First-principles data

Q: What does optB88-vdW//rev-vdW-DF2 give for Al(CH3)3 on Al/Sc-terminated Al3Sc(111) + 2.5 Me-amd/nm² precoverage (2.03 nm² cell, Me-amd: N,N'-dimethylacetamidinate) (remark: the same calculation in rev-vdW-DF2 missed its lab check on clean surfaces; the layer rearranges into a higher form than its reference, and a lower one may exist; the clean surface's cell may differ in width)?
A: The change in adsorption energy from the clean surface (positive if weaker) is -0.11 eV.

Task: estimate the r2SCAN result for a Si vacancy near the interface of Si3N4 on Si(111) (7.0 Å into the Si from interface 1, at a site bonded to 4 Si) (remark: one site in one model; one charge is only metastable; a nearby site is lower; a lower state of another sort isn't counted; not converged with the cell's size; the same calculation in HSE06 missed its lab check).
Answer: transition level above valence band of Si (-1/-2) 0.92 eV

Q: What does optB86b-vdW on r2SCAN geometries give for an Os atom occupying a Si lattice site in ZrSi2 (zirconium disilicide) in Cmcm, no. 63 (the lowest of the inequivalent sites) (remark: not checked against measurements)?
A: The solution energy (against bulk Os and bulk Si) is 1.33 eV.

Task: estimate the rev-vdW-DF2//r2SCAN+rVV10 result for the reaction SiH2Cl2(g) + H* → SiH2Cl* + HCl(g) (exchange with a surface group; the molecule's Cl atom bonds to the surface group's H atom, and the rest of the molecule stays on the surface) at a surface Ga atom on H-precovered GaN(0001) (H on three top atoms in four, 1.05 nm² cell) (remark: not checked against measurements).
Answer: adsorption energy before reaction (negative if bound) -0.60 eV, reaction energy (from the separated reactants to the separated products) 0.67 eV, reaction energy (from the separated reactants to the adsorbed products, before desorption) -0.10 eV and desorption energy of the gaseous product 0.77 eV

Task: estimate the r2SCAN+rVV10 result for one Cl2 molecule in ordinary-density a-SiO2 constructed with a bond-switching algorithm (at one cell's bottleneck, in a ring of 8 Si and 8 O atoms, centred 2.41 Å from the nearest atom of the undisturbed glass, closest contact Cl to O 2.65 Å, at the transition state) (remark: the glass is a bond-switching model).
Answer: Bader charge of the molecule 0.01 e, bond length in the molecule 1.971 Å, largest displacement of an atom of the glass 0.36 Å and strain energy of the glass 0.72 eV

Task: estimate the r2SCAN+rVV10 result for a neutral Si atom on P's site in H-covered GaP(001)-2×2 (one H on each dimer, 1.18 nm² cell).
Answer: mean length of the Si atom's bonds to the host (in the top atomic layer (a covered site)) 2.41 Å, mean length of the Si atom's bonds to the host (in the top atomic layer (a threefold site next to one anion)) 2.37 Å, mean length of the Si atom's bonds to the host (in the third atomic layer) 2.41 Å, mean length of the Si atom's bonds to the host (in the fifth atomic layer) 2.37 Å, mean length of the Si atom's bonds to the host (in the seventh atomic layer) 2.37 Å and mean length of the Si atom's bonds to the host (in the ninth atomic layer) 2.36 Å

Q: What does B3LYP-D4/C-PCM give for the intermediate in the aqueous cleavage of the Si-C bond of Si(OH)-CH2 at a corner of the cage Si4(CH2)6, whose other corners bear H (a cluster model of SiC) by water (3 further explicit waters, in pure water, dissociative path; at this point: with the bond broken and nothing in its place)?
A: The Si-C distance (bond to the leaving group) is 4.580 Å.

Q: What does r2SCAN give for an O atom (bonded to 1 In, 1 Ga and 2 Zn; 3.43 Å from the defect) at interstitial H (charge -1; as a hydroxyl; nearest metals Ga at 2.5 Å, Ga at 2.5 Å, Ga at 2.8 Å, In at 2.8 Å and In at 3.0 Å) in amorphous InGaZnO_x (In/Ga/Zn molar ratio 1/2/1) (remark: not checked against measurements; a learned potential made the glass; it may ionize in a larger cell; metals trap two of the electrons, and in HSE06 such forms are almost never as stable as charge +1; includes a lasting rearrangement of the glass; without the cell's charged background, about 0.2 eV higher per unit of positive charge; with the core hole its sign may differ)?
A: The initial-state O 1s binding-energy shift (relative to its element's mean in the defect-free film) is 0.52 eV and the initial-state O 1s binding-energy shift (relative to the same atom without the defect) is 0.08 eV.

Task: estimate the PBEsol ΔSCF on HSE06+D3(BJ) geometries result for an O atom (bonded to 3 Hf at 2.01 to 2.28 Å; 2.4 Å from the defect's centre; 3.7 Å into the amorphous HfO2 from the interface) at an O vacancy (charge +2; 2.1 Å into the amorphous HfO2 from the interface) in a stack of a-HfO2 on monolayer WS2 (remark: atoms' shifts narrowly missed their lab check; one small model of the interface; includes a wider rearrangement of the stack).
Answer: core-level O 1s binding-energy shift (relative to the mean line inside the amorphous HfO2 without the defect) 0.64 eV, initial-state part of the O 1s shift (relative to the mean line inside the amorphous HfO2 without the defect) 0.69 eV and final-state (screening) part of the O 1s shift (relative to the mean line inside the amorphous HfO2 without the defect) -0.05 eV

Task: estimate the r2SCAN result for an O atom (bonded to 1 In and 2 Zn at 1.93 to 2.06 Å) in amorphous InGaZnO_x (In/Ga/Zn molar ratio 3/2/1) (defect-free, quenched sample 4) (remark: such values missed their lab check; a learned potential made the glass).
Answer: quadrupole coupling C_Q of ¹⁷O 3.59 MHz and field-gradient asymmetry η 0.60

Q: What does r2SCAN+rVV10 give for initially bare Ag(100), after adsorbing 9.0 O per nm² (1.33 nm² cell) (remark: a rebuilt layer, which a real surface needn't reach)?
A: The number of broken back bonds in the cell is 44.

Task: estimate the r2SCAN+rVV10 result for one H2 molecule in Y2Si2O7 with an amorphous structure (at one cell's bottleneck, in a ring of 3 Y, 1 Si and 4 O atoms, centred 1.6 Å from the nearest atom of the undisturbed glass, closest contact H to O 1.75 Å, at the transition state) (remark: a learned potential made the glass; a lower path may be missing).
Answer: harmonic wavenumber of the guest with the glass held still (highest mode) 4210 cm-1, harmonic wavenumber of the guest with the glass held still (2nd highest mode) 940 cm-1, harmonic wavenumber of the guest with the glass held still (3rd highest mode) 890 cm-1, harmonic wavenumber of the guest with the glass held still (4th highest mode) 650 cm-1 and harmonic wavenumber of the guest with the glass held still (5th highest mode) 350 cm-1

Task: estimate the r2SCAN result for an O atom (bonded to 3 Ga; 3.76 Å from the defect) at an O vacancy (charge +2; the missing O was bonded to 1 Ga and 2 Zn; nearest metals Ga at 2.3 Å, Zn at 2.4 Å, Zn at 2.9 Å, Ga at 2.9 Å and Ga at 3.1 Å) in a-GaZnO (Ga:Zn = 1:1) (remark: not checked against measurements; a learned potential made the glass; without the cell's charged background, about 0.2 eV higher per unit of positive charge; with the core hole its sign may differ).
Answer: initial-state O 1s binding-energy shift (relative to its element's mean in the defect-free film) 0.75 eV and initial-state O 1s binding-energy shift (relative to the same atom without the defect) 0.13 eV

Task: estimate the B3LYP-D4/C-PCM result for transition state 1 of the Si(NH2)2(OH)-N(SiH3)2 + H2F3⁻ reaction in water (Si-N cleavage, silicon nitride cluster model) (3 further explicit waters, etchant at 1 mol/L, associative path; at this point: Si-F forms and H transfer).
Answer: Si-N distance (bond to the leaving group) 1.724 Å, magnitude of the imaginary frequency 157 cm-1, Si-F distance (forming bond) 2.330 Å and angle between the forming bond and the bond to the leaving group 86 degrees

Task: estimate the RPBE result for Mg solute at the Σ9 (221)[1-10] STGB in fcc Rh (1.15 solute atoms per nm²) (remark: the same calculation in r2SCAN missed its lab check).
Answer: segregation energy from its most stable site in bulk Rh (negative if bound) (most stable site) -0.16 eV

Task: estimate the r2SCAN+rVV10//rev-vdW-DF2 result for the reaction MoO2Cl2* → MoO2Cl* + Cl* on Si-terminated Mo3Si(110) precovered with 8.9 Si per nm² (1.35 nm² cell) (remark: the same calculation in rev-vdW-DF2 missed its lab check on clean surfaces' barriers; no saddle, as the path falls straight to the products).
Answer: energy of the proposed path's top relative to the gas-phase reactant -2.86 eV